Calculated properties

Compound	Space group	Case	Method	Remark	Calculated electronic band gap [eV]
TiHfSe4	P-6m2	on the lattice of TiReSe4	LDA	-	0.00
Ge2As2Te5	P-3m1	-	HSE06@PBE	doubtful: the k-points may have missed a band edge, or a crossing of bands	0.52